DFT results

## amorphous HfO2 with 6.7 F per nm², F atom (bonded to Xe, and to Hf of the surface) of intact adsorbed XeF2, coverage 0.84 per nm²
r²SCAN ΔSCF on r²SCAN+rVV10 geometries results
remark: not checked against measurements; one small patch, and a learned potential made the glass; the surface is metastable, as it has a lower form; at best metastable, as a reacted form is lower
initial-state term of ΔE_B(F 1s) relative to F attached to Xe in XeF2 gas: 1.73 eV